Computed values

With binary-encounter-Bethe (BEB) theory on G0W0 levels//ωB97X-D3(BJ), we obtain for gaseous SnHCl3 (name: trichlorohydridotin) (remark: not checked against measurements) a total ionization cross section at an incident electron energy of 200 eV of 10.0 Å², a total ionization cross section at an incident electron energy of 500 eV of 5.64 Å² and a total ionization cross section at an incident electron energy of 1000 eV of 3.36 Å². Calculations on gaseous MoHF5 (name: pentafluorohydridomolybdenum) with binary-encounter-Bethe (BEB) theory on G0W0 levels//ωB97X-D3(BJ) (remark: not checked against measurements) yield a total ionization cross section at an incident electron energy of 200 eV of 9.52 Å², a total ionization cross section at an incident electron energy of 500 eV of 6.33 Å² and a total ionization cross section at an incident electron energy of 1000 eV of 4.04 Å². With binary-encounter-Bethe (BEB) theory on G0W0 levels//ωB97X-D3(BJ), we obtain for gaseous H2O (name: water) (remark: not checked against measurements) a total ionization cross section at an incident electron energy of 200 eV of 2.13 Å², a total ionization cross section at an incident electron energy of 500 eV of 1.33 Å² and a total ionization cross section at an incident electron energy of 1000 eV of 0.827 Å².